- beta-InGaO3: DFT-HSE06 computed least direct gap 3.49 eV; vs measured: band gap = 3.3 eV (β-Ga2O3 type, approximate)
- NaLi(BF4)2 (P-3m1): DFT-PBE energy of formation -2.9 eV/atom
- rhombohedral Li2MgMnF6 (R3, rhombohedral): DFT-PBE density 3.12 g/cm³, energy above competing phases 18 meV/atom, cohesive energy 4.48 eV/atom
- monoclinic NaSi2BO6 (C2, monoclinic): DFT-r2SCAN electronic permittivity 2.38, lowest optical vibration at Γ 43 cm⁻¹, highest vibration at Γ, with the longitudinal shift 1213 cm⁻¹
- In9Pb2Bi9 (R3m): DFT-r2SCAN energy of formation -0.1 eV/atom
- Zn2BeMoN4 (I-4): the RPA on the volume (on PBEsol's orbitals) volume by the RPA 11.00 Å³ per atom
- trigonal Ti3Pt3Sn2Si (P3m1, trigonal): DFT-r2SCAN density 9.77 g/cm³, energy above competing phases 26 meV/atom, cohesive energy 5.65 eV/atom
- monoclinic KMn2O4 (P21/m, monoclinic): r2SCAN+U density 3.75 g/cm³, energy above competing phases 8 meV/atom
- tetragonal Li4CuAlSe4 (I-42m, tetragonal): r2SCANh computed band gap 3.1 eV
- tetragonal Cs4Mg4Pb3 (I4/mmm, tetragonal): DFT-r2SCAN density 4.12 g/cm³, cohesive energy 1.81 eV/atom, states at Fermi level 0.47 per eV per atom
- cubic K4NiPd3F12 (Im-3m, cubic): r2SCAN+U largest atomic moment 1.70 μB, magnetisation 0.00 T
- trigonal Cu6NiS7 (P3m1, trigonal): DFT-r2SCAN net moment 0.0 μB/atom
- monoclinic Cs2(OH)2·H2O (C2, monoclinic): DFT-HSE06 computed least direct gap 5.49 eV
- tetragonal NaCaBi (P4/nmm, tetragonal): r2SCAN+rVV10 density 4.97 g/cm³, energy above competing phases 15 meV/atom, cohesive energy 2.79 eV/atom
- MnOs (Pnma): DFT-PBE volume 13 Å³/atom
- LiCrTcO4 (Cmc21): DFT-HSE06 volume 10 Å³/atom
- rhombohedral MnPtF6 (R-3, rhombohedral): DFT-r2SCAN computed band gap 1.5 eV
- rhombohedral Al6C3N2 (R-3m, rhombohedral): DFT-PBE density 2.99 g/cm³, energy above competing phases 91 meV/atom, cohesive energy 5.44 eV/atom, states at Fermi level 0.08 per eV per atom; vs measured: density = 3.04 g/cm³
- ErZnAsO (P4/nmm): DFT-r2SCAN density 8.01 g/cm³, energy above competing phases -15 meV/atom
- orthorhombic Lu2ReC2 (Pnma, orthorhombic): DFT-r2SCAN computed band gap 0.0 eV
- Sr3CoN3 (P63/m): DFT-PBEsol (remark: the magnetic order is undecided) net moment 0.2 μB/atom
- Ba2Mn2CoAs2O2 (I4/mmm): DFT-HSE06 computed band gap 1.4 eV
- CsMo3S6 (P-62m): DFT-HSE06 computed band gap 0.0 eV
- K3Cu3Sb2 (R-3m): DFT-HSE06 computed least direct gap 1.82 eV, density 3.92 g/cm³